Computed values

Within transition-state theory on optB88-vdW//r2SCAN+rVV10, the reaction MoO2Cl2 → MoO2Cl* + Cl* at a full inhibitor layer of aniline (bound by aniline → C6H6N* + ½ H2; 3.4 per nm²), less one molecule per cell, on bare WC(0001), ending in W (0.88 nm² cell, gas at 10 Pa) (remark: not checked against measurements; an upper limit; the layer has a lower form; with estimated vibrations) is found to have a log10 of the reaction probability per impingement at T = 400 °C of 0.0.

A full inhibitor layer of p-toluidine (bound by toluidine + OH* → C7H8N* + H2O) on a-HfO2 with a surface OH coverage of 6.7 per nm² (surface cell area 1.19 nm², 4.2 molecules nm⁻²) was studied in r2SCAN+rVV10 (remark: this method missed its lab check on layers' densities and losses; one patch of a glass that a learned potential made; the full layer is unfavourable at 200 °C and 100 Pa), where its average reaction energy per molecule equals 0.29 eV.

Within transition-state theory on optB88-vdW//r2SCAN+rVV10, the reaction CCTBA → Co2(CO)5(C6H10)* + CO (CCTBA = dicobalt hexacarbonyl tert-butylacetylene) at a full inhibitor layer of (dimethylamino)trimethylsilane (bound by SiMe3(NMe2) + H* → SiC3H9* + C2H7N; 0.7 per nm²) on SiOCH model surface of methylated a-SiO2 (2.8 Si-CH3/nm², 1.4 OH/nm²) (10 Pa gas pressure, 1.45 nm² cell) (remark: not checked against measurements; its electronic state is in doubt; one patch of a glass that a learned potential made; the slab may have a lower form; with estimated vibrations) is found to have a base-10 logarithm of the reverse rate coefficient in s⁻¹ at 250 °C of 7.0.

Within r2SCAN+rVV10, H2O adsorbed on a full inhibitor layer of CF3COOH (bound by CF3COOH → C2O2F3* + ½ H2; 6.1 per nm²) on clean Cu(111) surface (1.48 nm² surface unit cell) (remark: includes a rearrangement of the surface) is found to have a closest O···Cu contact, O of the molecule to Cu of the surface of 2.10 angstrom, a closest H···O contact, H of the molecule to O of the surface of 1.69 angstrom and a Q_Bader(adsorbate) of 0.07 e.

The reaction Ge-H* + Si2H6 → Ge-SiH3* + SiH4 on Ge(100)-(2×1):H with one H per dimer atom (1.28 nm² surface unit cell) was studied in r2SCAN+rVV10 (remark: not checked against measurements; other bonds change too), where its ΔE_rxn (separated reactants → adsorbed products) equals -0.56 eV, its reaction energy to the fully separated products, referenced to the separated reactants equals -0.42 eV and its reaction energy for desorption of the gaseous product equals 0.15 eV.

Within r2SCAN+rVV10, H2 adsorbed on TiN(111) whose next N layer is entirely O, with one O in three carrying H, and with the surface product of O-H* + WCl5 → O-WCl4* + HCl (0.93 nm² surface unit cell) (remark: not checked against measurements; the precursor's own reaction is doubtful) is found to have a molecular adsorption energy (negative if bound) of -0.06 eV.

Bis(ethylcyclopentadienyl)ruthenium adsorbed on a full inhibitor layer of (dimethylamino)trimethylsilane (bound by SiMe3(NMe2) + H* → SiC3H9* + C2H7N; 2.3 per nm²) on hydroxylated rutile SnO2 (110) slab with 4.7 terminal OH/nm² and 4.7 bridging OH/nm² (1.29 nm² surface unit cell) was studied in transition-state theory on HSE06-D3(BJ)//r2SCAN+rVV10 (remark: not checked against measurements; sensitive to the slab's thickness; with estimated vibrations), where its log10 of the first-order rate constant for molecular desorption in s⁻¹ at 150 °C equals 12.8.

H2 adsorbed on amorphous MoO3 with 4.1 OH per nm² (a model of molybdenum's native oxide), carrying the product of O-H* + MoO2(acac)2 → O-MoO2(acac)* + Hacac (1.46 nm² cell) was studied in rev-vdW-DF2//r2SCAN+rVV10 (remark: not checked against measurements; one patch of a glass that a learned potential made; the precursor's own reaction is doubtful), where its molecular adsorption energy (negative if bound) equals -0.09 eV.

The reaction O-[C3H9Si]* + HfCl4 → O-HfCl3* + [C3H9Si]Cl at a full inhibitor layer of (dimethylamino)trimethylsilane (bound by SiMe3(NMe2) + H* → SiC3H9* + C2H7N; 3.3 per nm²) on Si0.5Ge0.5(100) with OH on each dimer's Si and H on its Ge, on alternate sides of the row (1.22 nm² surface unit cell) was studied in r2SCAN+rVV10 (remark: one random arrangement of the alloy), where its Si–Cl distance between the reacting atoms in the transition state equals 2.56 angstrom, its Hf–O distance between the reacting atoms in the transition state equals 2.17 angstrom, its Si–O distance between the reacting atoms in the transition state equals 2.27 angstrom and its Hf–Cl distance between the reacting atoms in the transition state equals 2.48 angstrom.

Within r2SCAN+rVV10, the reaction O-H* + MoO2Cl2 → O-MoO2Cl* + HCl at a full inhibitor layer of octylphosphonic acid (bound by OctPO3H2 → OctPO3H2*; 4.5 per nm²), less one molecule per cell, on amorphous Al2O3 with 7.2 OH per nm² (1.11 nm² cell) (remark: not checked against measurements; one patch of a glass that a learned potential made; the reference layer relaxed to a lower form; the slab has a lower form) is found to have a reaction energy to the fully separated products, referenced to the separated reactants of 0.21 eV.

The reaction Si-H* + MoOCl4 → Si-(MoOCl4·H)* on H–Si(110) (every top-layer Si singly H-terminated) (1.25 nm² surface unit cell) was studied in r2SCAN+rVV10 (remark: not checked against measurements), where its ΔE_rxn (separated reactants → adsorbed products) equals -0.26 eV.

The reaction [C5H13O2Si]* + Ru(tmm)(CO)3 → [C5H13O2Si]Ru(tmm)(CO)2* + CO (Ru(tmm)(CO)3 = tricarbonyl(trimethylenemethane)ruthenium) at a full inhibitor layer of trimethoxy(propyl)silane (bound by Si(nPr)(OMe)3 → SiC5H13O2* + CH2O* + ½ H2; 2.0 per nm²) on clean Mo(110) surface (10 Pa gas pressure, 1.54 nm² cell) was studied in transition-state theory on r2SCAN+rVV10 (remark: not checked against measurements; from a constrained structure, not a true saddle; with estimated vibrations), where its common logarithm of the forward reaction rate coefficient (per second, from the adsorbed state) at 250 °C equals -7.9.

Within rev-vdW-DF2//r2SCAN+rVV10, the reaction Ru(tmm)(CO)3 → Ru(tmm)(CO)2* + CO* (Ru(tmm)(CO)3 = tricarbonyl(trimethylenemethane)ruthenium) at a full inhibitor layer of (tert-butyl)(dimethylamino)dimethylsilane (bound by SiMe2(tBu)(NMe2) → SiC8H20N* + ½ H2; 1.9 per nm²), less one molecule per cell, on bare Ru(0001) (1.57 nm² cell) (remark: not checked against measurements) is found to have a ΔE_rxn (separated reactants → adsorbed products) of -3.48 eV.

The reaction Mo(C6H6)2 → C12H11Mo* + H* (by C-H scission) at a full inhibitor layer of acetylacetone (enol) (bound by Hacac → C5H7O2* + ½ H2; 2.7 per nm²) on clean W(110) surface (10 Pa gas pressure, 1.48 nm² cell) was studied in transition-state theory on optB88-vdW//r2SCAN+rVV10 (remark: not checked against measurements; an unconfirmed saddle; the top may be a constrained point on the way into the layer; with estimated vibrations), where its common logarithm of the forward reaction rate coefficient (per second, from the adsorbed state) at 250 °C equals -17.1.

Within transition-state theory on rev-vdW-DF2//r2SCAN+rVV10, the reaction [C6H5O]* + HfCl4 → Cl* + [C6H5O]HfCl3 at a full inhibitor layer of phenol (bound by phenol → C6H5O* + H*; 1.7 per nm²) on a-Si3N4 with 4.3 NH2/nm² and 4.3 NH/nm² (10 Pa gas pressure, 1.16 nm² cell) (remark: not checked against measurements; its edge-sharing tetrahedra may be unusually reactive; one patch of a glass that a learned potential made; the slab has a lower form; with estimated vibrations) is found to have a log10 of the net rate per site in s⁻¹ at 150 °C, ignoring competing reactions of -10.5, a log10 of the net rate per site in s⁻¹ at 250 °C, ignoring competing reactions of -6.0 and a log10 of the net rate per site in s⁻¹ at 350 °C, ignoring competing reactions of -3.9.

Within rev-vdW-DF2//r2SCAN+rVV10, the reaction C4H9S* + H2 → BuSH + H* at a full inhibitor layer of butanethiol (bound by BuSH → C4H9S* + ½ H2; 5.4 per nm²) on clean Pt(111) surface (1.67 nm² surface unit cell) (remark: r2SCAN+rVV10 missed its lab check on layers' densities and losses; a lower path may exist; the reference surface relaxed to a lower form) is found to have a reaction barrier from the adsorbed state of 0.81 eV, an apparent activation energy relative to the separated reactants of 0.77 eV and a largest step barrier relative to a minimum on the path of 0.68 eV.

Within transition-state theory on rev-vdW-DF2//r2SCAN+rVV10, the reaction Ru(tmm)(CO)3 → C7H5O3Ru* + H* (by C-H scission, and then H2O leaves to the gas; Ru(tmm)(CO)3 = tricarbonyl(trimethylenemethane)ruthenium) at a full inhibitor layer of (dimethylamino)trimethylsilane (bound by SiMe3(NMe2) + H* → SiC3H9* + C2H7N; 2.8 per nm²), less one molecule per cell, on wurtzite-type CoO(0001) surface with a bridging OH coverage of 5.7 nm⁻² (model of the native oxide of Co) (10 Pa gas pressure, 1.40 nm² cell) (remark: not checked against measurements; this method nearly closes the oxide's gap; with estimated vibrations) is found to have a log10 of the net rate per site in s⁻¹ at 150 °C, ignoring competing reactions of -7.4, a log10 of the net rate per site in s⁻¹ at 250 °C, ignoring competing reactions of -6.2 and a log10 of the net rate per site in s⁻¹ at 350 °C, ignoring competing reactions of -5.4.

Within HSE06-D3(BJ)//r2SCAN+rVV10, the reaction SiMe3(NMe2) → SiMe3* + NMe2* (SiMe3(NMe2) = (dimethylamino)trimethylsilane) on OH-terminated wurtzite ZnO(0001) with a bridging hydroxyl density of 5.6 nm⁻² (1.08 nm² surface unit cell) (remark: r2SCAN+rVV10 missed its lab check on barriers; a lower path may exist; an unconfirmed saddle; the polar slab has an unscreened field; the saddle may be that of another motion) is found to have an apparent activation energy relative to the separated reactants of -0.29 eV.

Within rev-vdW-DF2//r2SCAN+rVV10, the reaction Mo(NtBu)2(NMe2)* + H2 → MoH(NtBu)(NHtBu)(NMe2)* on Cu2O(100) with 5.6 bridging OH per nm² (a model of copper's native oxide), carrying the product of O-H* + Mo(NtBu)2(NMe2)2 → O-Mo(NtBu)2(NMe2)* + HNMe2 (1.43 nm² surface unit cell) (remark: not checked against measurements) is found to have a ΔE_rxn (separated reactants → adsorbed products) of 0.31 eV.